Computed values

- AgCa<sub>2</sub>Zn (space group P4/mmm, no. 123): r²SCAN DOS at the Fermi level 0.71 per eV per atom
- C<sub>8</sub>H<sub>16</sub>N<sub>2</sub>O<sub>12</sub>Se<sub>2</sub>V<sub>2</sub> (space group P-1, no. 2): r2SCAN+rVV10 shifted to the HSE06 gap E<sub>onset</sub> (direct absorption, α = 1/μm) 3.68 eV, calculated absorption edge offset above E<sub>g</sub> 0.00 eV, E<sub>onset</sub> (direct absorption, α = 10/μm) 3.69 eV, α at 589 nm (direct transitions only) 0.00 per μm, maximum theoretical PV efficiency for a 0.5-micrometer-thick absorber (direct absorption only) 0.5 %
- Ga<sub>2</sub>LaPt<sub>3</sub> (space group P6/mmm, no. 191): r²SCAN absorption cross section per unit volume of a small sphere in water from 400 to 700 nm 23 μm²/μm³, absorption cross section per unit volume of a small sphere in water from 700 to 1350 nm 5.8 μm²/μm³
- EuGeO<sub>8</sub>P<sub>2</sub> (space group C2/m, no. 12): r²SCAN calculated E<sub>gap</sub> 0.5 eV
- GaZnZr (space group P6<sub>3</sub>/mmc, no. 194): r²SCAN Bader volume averaged over Zr sites 15.6 Å³, Bader volume averaged over Zn sites 16.4 Å³, Bader volume averaged over Ga sites 19.2 Å³
- Br<sub>2</sub>ClCu<sub>2</sub>Tl (space group Cmcm, no. 63): r2SCAN+rVV10 mean Bader charge on thallium atoms 0.73 e, mean Bader charge on copper atoms 0.53 e, mean Bader charge on bromine atoms -0.56 e, mean Bader charge on chlorine atoms -0.65 e
- BiCl<sub>6</sub>Ir (space group C2, no. 5): r2SCAN shifted to the HSE06 gap + spin-orbit coupling calculated absorption edge offset above E<sub>g</sub> 0.11 eV, E<sub>onset</sub> (direct absorption, α = 10/μm) 2.76 eV, α at 589 nm (direct transitions only) 0.00 per μm, maximum theoretical PV efficiency for a 0.5-micrometer-thick absorber (direct absorption only) 9.0 %
- Rb<sub>3</sub>S<sub>8</sub>Tb<sub>3</sub>Zr (space group R-3m, no. 166): r2SCAN+rVV10 electron effective mass 0.73 m0